{"compound": "tetragonal PbSnO2", "space_group": "P4mm", "system": "neutral Pb monovacancy, 32-atom supercell", "method": "rev-vdW-DF2", "average outward movement of the atoms coordinating the defect site [angstrom]": 0.189, "largest displacement of a host atom [angstrom]": 0.190}
{"compound": "YIn2GaN4", "space_group": "Cm", "system": "neutral Ga-on-Y antisite, 32-atom cell", "method": "r2SCAN meta-GGA", "average outward movement of the atoms coordinating the defect site [angstrom]": -0.214, "largest displacement of a host atom [angstrom]": 0.239}
{"compound": "Zn6S2Se3Te", "space_group": "P3m1", "system": "neutral Se vacancy (site 1 of 3), 36-atom cell", "method": "r2SCAN meta-GGA", "average outward movement of the atoms coordinating the defect site [angstrom]": -0.320, "largest displacement of a host atom [angstrom]": 0.645}
{"compound": "AlGaAs2", "space_group": "Cm", "system": "neutral As vacancy (site 2 of 4), 32-atom cell", "method": "DFT-LDA", "average outward movement of the atoms coordinating the defect site [angstrom]": -0.164, "largest displacement of a host atom [angstrom]": 0.552}